DFT results

The (100) facet of SrMgZn2F8 in #65 (film thickness 10.1 Å) was studied in HISS, where its calculated min. direct gap equals 7.061 eV.
ScGe in #141 was studied in AM05, where its calculated E_gap equals 0.00 eV.
Within DFT (r2SCAN), the (001) surface of NbRh in P2/m (11.3 Å film) is found to have a workfunction of 4.27 eV.
Within DFT (r2SCAN), the neutral O interstitial (O_{i}) in Zr4RhGa in #97 (cell size N_atoms = 24) is found to have a D(E) averaged from about 0.4 eV below to about 0.4 eV above EF of 0.951 states/eV per atom.
The (110) facet of Ti2Pd3 in #63 (film thickness 17.8 Å) was studied in DFT (r2SCAN), where its workfunction equals 3.95 eV.
A Cd-on-Cu substitution (Cd_{Cu}) in MgHfNiCu in #216 (1-in-8 replacement) was studied in DFT (r2SCAN), where its D(E) averaged from about 0.4 eV below to about 0.4 eV above EF equals 0.608 states/eV per atom.
Within hybrid DFT (HSE06), the (11-20) facet of ZrNbRuC in #187 (film thickness 7.8 Å) is found to have a calculated E_gap of 0.00 eV.
Li2Ba2BiSb in #74 was studied in DFT (r2SCAN), where its formation enthalpy equals -1.10 eV per atom.
Within r2SCAN+D3(BJ), a P-on-C substitution (P_{C}) in H6CdI2C2N2O2 in #2 (1-in-4 replacement) is found to have a calculated width of the largest electronic gap close to EF of 1.453 eV and a calculated E_gap (HOMO-LUMO) of 1.453 eV.
The (100) facet of TaCo4Ga3 in #139 (film thickness 8.2 Å) was studied in DFT (r2SCAN), where its D(E) averaged from about 0.2 eV below to about 0.2 eV above EF equals 0.453 states/eV per atom, its DOS spin polarization near EF equals -12.47 % and its maximum atom-resolved spin moment equals 1.315 μ_B.
Within DFT (r2SCAN), a neutral Rb interstitial in Rb2CaZn2S4 in C2/m (36-atom cell) is found to have a largest host-atom relaxation distance of 0.542 Å.
An Al-on-Zn substitution (Al_{Zn}) (next to 3 S and 1 Te) in Cd2Zn2S3Te in #6 (1-in-8 replacement) was studied in hybrid DFT (HSE06) (remark: doubtful: it includes the strain energy of another functional's geometry), where its ΔE_sub equals 0.96 eV.